Calculated properties

| crystal | symmetry | system | method | remark | result |
|---|---|---|---|---|---|
| La2Sc | - | (110) film, about 10 Å thick, with Ag for the outermost La | HISS | - | average DOS within approximately ±0.2 eV of the Fermi level 0.919 states/eV per atom |
| monoclinic Cd7HgSe7Te | No. 8 | neutral H_i, 32-atom supercell, elemental reference states | HSE06 hybrid DFT | doubtful: it includes the strain energy of another functional's geometry | ΔEf 1.69 eV |
| monoclinic KVS2O8 | No. 12 | neutral v_O (site 1 of 3), 36-atom supercell | HSE03 | doubtful | theoretical maximum bandgap in the neighbourhood of the Fermi energy 2.503 eV |
| triclinic Li2AgMnCl6 | No. 1 | - | DFT (PBEsol) | - | Voigt–Reuss–Hill shear modulus 12.12 GPa; Young's modulus E in the Hill approximation 32.07 GPa; maximum local spin moment 3.628 μB; Poisson's ratio νH in the Hill approximation 0.323 |